[r²SCAN on r²SCAN+rVV10 geometries] AlN(0001) with 3/4 ML of F (1 ML = one per top-layer Al atom), Cl atom (in ClH2Si; bonded to Si, and to Al of the surface) of reacted SiH2Cl2 (split into ClH2Si (on Al and F) and Cl (on Al)), coverage 1.00 per nm² (remark: the slab has an unscreened polarization field; other products may be lower): Cl Bader charge (ground state) = -0.74 e, q_Bader(Cl) with the core hole (hole charge included) = -0.01 e, change in adsorbate Bader electron population from the ground state to the core-hole state (overestimates electron transfer) = 0.16
[r²SCAN on r²SCAN+rVV10 geometries] silanol-terminated SiO₂ (α-cristobalite, (101) face) with 4.9 single ≡Si–OH sites per nm², Cl atom (in Cl3HMoO2; bonded to Mo) of the adsorbed product of the step O-MoCl4* + H2O2 → O-MoCl3(OOH)* + HCl (earlier: MoCl5 binds at O-H and loses Cl as HCl), coverage 0.61 per nm² (remark: the product may have lower forms): Cl Bader charge (ground state) = -0.45 e, q_Bader(Cl) with the core hole (hole charge included) = 0.12 e, change in adsorbate Bader electron population from the ground state to the core-hole state (overestimates electron transfer) = 0.18